Calculated properties

At the r2SCAN+U level, CrVO3 [R-3, #148] shows a vibrational free energy (50 K) of 75 meV/atom, a vibrational free energy (100 K) of 75 meV/atom, a vibrational free energy (200 K) of 70 meV/atom, a vibrational free energy (298 K) of 58 meV/atom, a vibrational free energy (600 K) of -11 meV/atom and a vibrational free energy (1000 K) of -157 meV/atom. According to r2SCAN + SOC, holes in Ca2AgScTe4 [P2/m] (remark: The undoped crystal's own electrons and holes change the coefficient by 10 μV/K or more up to 10¹⁹ per cm³ at 600 K and up to 10²⁰ at 900 K, and the second set's often at heavier doping and lower temperature too. Those values, of which some even have their sign reversed, hang on the gap, and on giving electrons and holes the same relaxation time. r2SCAN usually makes a gap too narrow. HSE06 gives these bands a gap of 0.77 eV) has a highest power factor over relaxation time (with a coefficient of at least 100 microvolt per K, 300 K) of 4.0 ×10¹⁰ W/(m K² s) and a highest power factor over relaxation time (with a coefficient of at least 100 microvolt per K, 600 K) of 11 ×10¹⁰ W/(m K² s). According to r2SCAN + SOC, electrons in SrS3 [Aea2] has a highest power factor over relaxation time (300 K) of 12 ×10¹⁰ W/(m K² s), a highest power factor over relaxation time (600 K) of 27 ×10¹⁰ W/(m K² s) and a highest power factor over relaxation time (900 K) of 39 ×10¹⁰ W/(m K² s). According to r2SCAN, Sr4MgRe2O12 [R-3m, #166] (remark: has imaginary modes; without LO-TO splitting) has a highest zone-center phonon frequency of 869 cm-1. At the r2SCAN level, LiHoW2O8 [P2/c, #13] shows a highest phonon frequency of 935 cm-1, a highest longitudinal phonon frequency at gamma of 935 cm-1, a mean phonon frequency of 382 cm-1, a Debye temperature of the mean phonon frequency of 733 K, a widest phonon gap of 18 cm-1 and a zero point energy of 71.1 meV/atom. According to r2SCAN+rVV10, gallium(III) sulfide (Ga2S3) [Cmc2_1, #36] (300 K) has a frequency below which heat is carried in 100 nm grains (50%) of 52 cm-1 and a frequency below which heat is carried in 100 nm grains (90%) of 155 cm-1. At the r2SCAN level, magnesium indium oxide (MgIn2O4) [P4_122, #91] (600 K) shows a lattice thermal conductivity within one 100 nm grain (a) of 3.5 W/(m K), a lattice thermal conductivity within one 100 nm grain (b) of 3.5 W/(m K) and a lattice thermal conductivity within one 100 nm grain (c) of 3.8 W/(m K). At the r2SCAN level, YRhO3 [Pnma] (at 600 K) shows a lattice thermal conductivity of 2.6 W/(m K), an isotopically pure lattice thermal conductivity of 2.6 W/(m K), a lattice thermal conductivity in 100 nm grains of 2.3 W/(m K), a lattice thermal diffusivity of 0.78 mm²/s, an isochoric heat capacity of 3.38 MJ/(m³ K) and a heat capacity weighted anharmonic linewidth percent of frequency of 5.5. According to r2SCAN, GdO2 [C2/m, #12] (600 K) has a frequency below which heat is carried (50%) of 69 cm-1 and a frequency below which heat is carried (90%) of 167 cm-1. At the r2SCAN level, Sc2Se3 [R-3] (at 600 K) shows a lattice thermal conductivity of 2.2 W/(m K), an isotopically pure lattice thermal conductivity of 2.2 W/(m K), a lattice thermal conductivity in 100 nm grains of 1.7 W/(m K), a lattice thermal diffusivity of 1.3 mm²/s, an isochoric heat capacity of 1.66 MJ/(m³ K) and a heat capacity weighted anharmonic linewidth percent of frequency of 3.5. According to HSE06 + SOC, electrons in Ba3GeO5 [I4/mcm] has a highest power factor over relaxation time (300 K) of 14 ×10¹⁰ W/(m K² s), a highest power factor over relaxation time (600 K) of 25 ×10¹⁰ W/(m K² s) and a highest power factor over relaxation time (900 K) of 32 ×10¹⁰ W/(m K² s). At the r2SCAN+rVV10 level, CrPTeS3 [C2/m, #12] (300 K) shows a median free path (heat carriers) of 72 nm, a median speed (heat carriers) of 2.3 km/s and a median lifetime (heat carriers) of 28 ps. At the r2SCAN+U and HSE06 level, Ag2MnTeO6 [R3, #146] shows a highest polar longitudinal frequency of 681 cm-1. According to r2SCAN, Bi14O20(SO4) [Cm, #8] (remark: has imaginary modes; without LO-TO splitting) has a highest zone-center phonon frequency of 1104 cm-1. At the r2SCAN + SOC level, p-type carriers in Ruddlesden–Popper Ba3Sn2O7 shows a Seebeck coefficient at 600 K (doping 1e+18 per cm³) of 819 μV/K, a Seebeck coefficient at 600 K (doping 1e+19 per cm³) of 620 μV/K, a Seebeck coefficient at 600 K (doping 1e+20 per cm³) of 422 μV/K and a Seebeck coefficient at 600 K (doping 1e+21 per cm³) of 225 μV/K. According to HSE06 + SOC, p-type carriers in Ca3Zr2O7 [Cmcm, #63] has a highest power factor over relaxation time (300 K) of 11 ×10¹⁰ W/(m K² s), a highest power factor over relaxation time (600 K) of 21 ×10¹⁰ W/(m K² s) and a highest power factor over relaxation time (900 K) of 24 ×10¹⁰ W/(m K² s).